Computed values

When HfZr<sub>3</sub>Ru<sub>4</sub> (Pmmm, no. 47) is calculated with r²SCAN, the number of 5d electrons per hafnium atom in filled states is 2.8, the E<sub>F</sub>-referenced center of mass of the occupied Hf 5d partial DOS is -3.02 eV, the number of 4d electrons per zirconium atom in filled states is 2.9, the E<sub>F</sub>-referenced center of mass of the occupied Zr 4d partial DOS is -3.00 eV, the number of 4d electrons per ruthenium atom in filled states is 7.4 and the E<sub>F</sub>-referenced center of mass of the occupied Ru 4d partial DOS is -2.84 eV.
We ran r²SCAN on tetragonal Co2Ge2Ho (#139) (remark: 4f moments left out) and found that its relative change in magnetic moment per unit volumetric strain, (dM/M)/(dV/V) is 3.92 and its bulk modulus B is 125 GPa.